Ta2Zn3Al3 (Pmmm) by DFT (r2SCAN) → enthalpy of formation -0.21 eV atom⁻¹
Zn2Cd2S2SeTe (Aem2) by PET-OMat-S (machine-learned potential) → polycrystalline shear modulus in the Voigt-Reuss-Hill approximation 20.62 GPa, Hill-averaged Young's modulus 54.37 GPa, largest normal-mode wavenumber at the simulation cell's Brillouin-zone center 269.2 cm-1, energy relative to the ordered C2 structure 6.300 meV per atom, isotropic Poisson ratio (VRH) 0.318, polycrystalline longitudinal elastic wave velocity v_l 3.947 km s⁻¹
ordered Al0.875In0.125As (P-3m1), on the lattice of Al7InP8 by DFT (r2SCAN) → reflectance R at λ = 589 nm 49.67 %, index of refraction n for 589 nm light 5.312, imaginary part of the refractive index at 589 nm 1.540, index of refraction n for 193 nm light 1.329, imaginary part of the refractive index at 193 nm 3.211
B2 RuGa (Pm-3m) by hybrid DFT (HSE06) → N(E) within ~0.2 eV of E_F 0.534 states/eV per atom, Fermi-surface average of v_F 8.160 10⁵ m/s
TaTiMn4B2 (Amm2), +1.6% uniaxial strain along [100] by SOGGA → N(E) within ~0.2 eV of E_F 0.869 states/eV per atom, spin polarization near E_F -14.78 %, highest spin moment of any atom 0.327 μB
MnNi3Ga2 (P-3m1), spins parallel by DFT (LDA) → total magnetic moment per atom 0.61 μB/atom
LaCoAl6 (P4/mmm) by DFT (r2SCAN) → incompressibility 91 GPa
VCo4Ga3 (Cmmm), Cmmm order with 33% unlike pairs by DFT (PBEsol) → cell volume per atom 11.5 A^3/atom
InAl3As3P (Amm2) by DFT (PBEsol) → enthalpy of formation -0.38 eV atom⁻¹
In3Al2P3Sb2 (Imm2), -1% uniaxial strain along [100] by GW (G0W0 from HSE06) → theoretical smallest direct gap 1.329 eV
Ir4HgTl3 (P4/mmm) by MACE-MPA-0 (machine-learned potential) → incompressibility 163 GPa
MgAg2HfSe4 (I-4) by DFT (PBEsol) → elastic stiffness constant C13 48.95 GPa, elastic stiffness constant C33 63.21 GPa, elastic stiffness constant C44 11.59 GPa, isotropic Poisson ratio (VRH) 0.414, polycrystalline longitudinal elastic wave velocity v_l 3.384 km s⁻¹, transverse wave speed c_T in a polycrystalline solid 1.296 km s⁻¹